DFT results

HSE06 predicts that Au$_{\mathrm{Ga}}$ in InGaZnO$_{4}$ (space group R3m) (on 1 of 4 sublattice sites) has a lattice constant a of 3.375 Å, a lattice constant c of 25.57 Å, a mean distance from the doped site to its 5 nearest neighbours of 2.083 Å and a change in volume per atom of 2.388 %.